Simulation summary

| compound | case | method | average DOS within approximately ±0.2 eV of the Fermi level [states/eV per atom] | E<sub>strained</sub> − E<sub>unstrained</sub> [meV/atom] | mean in-plane 2D stress (positive = tensile) [N/m] |
|---|---|---|---|---|---|
| HfTiSe2Te2 | sheet, -1% biaxial strain in its plane | DFT-PBEsol | 0.366 | 1.750 | -0.689 |